Crystal & Symmetry & System & Method & Result \\
\hline
iridium gallium oxide (IrGa$_{2}$O$_{6}$) & No. 58 & +1% [100] uniaxial strain & r²SCAN & atomic volume 11 Å³ per atom \\
Co-Ni-Ir compound Co$_{8}$NiIr & No. 156 & - & GGA-PBEsol & density of states within about 0.2 eV of the Fermi energy 0.968 states/eV per atom; spin polarisation of the electronic states near the Fermi level -40.29 %; highest spin magnetic moment among all atomic sites 1.666 μB \\